Calculations on NaZn(SO4)F (space group No. 15) with r²SCAN yield a NN S–O separation of 1.48 Å, a NN Zn–F separation of 1.92 Å and a NN Na–F separation of 2.16 Å. With r2SCAN+rVV10, we obtain for NaPrTe2 (sodium praseodymium telluride) (space group No. 227) a NN Pr–Te separation of 3.20 Å and a NN Na–Te separation of 3.24 Å.